- TaC (tantalum carbide) (#225), P trapped at a vacancy of Ta, P next to 3 C: r²SCAN+rVV10 on rescaled r²SCAN geometries (remark: not checked against measurements; the small cell strains the interstitial, raising its energy) ZPE-uncorrected E_bind(P_i–vacancy) with attraction taken as positive 6.09 eV, zero-point-corrected vacancy binding energy E_bind of interstitial P (ZPE from r2SCAN, positive when binding is favorable) 6.11 eV
- Ta2N (P-31m), P trapped at a vacancy of Ta, P next to 5 Ta and 1 N, host N displaced off the lattice sites: PBEsol on rescaled r²SCAN geometries (remark: not checked against measurements; the lowest interstitial has a host atom off its site, which may take a high barrier to reach; in the undisturbed crystal it would dissolve less, bind to vacancies more strongly and perhaps move faster) ZPE-uncorrected E_bind(P_i–vacancy) with attraction taken as positive 2.43 eV, zero-point-corrected vacancy binding energy E_bind of interstitial P (ZPE from r2SCAN, positive when binding is favorable) 2.45 eV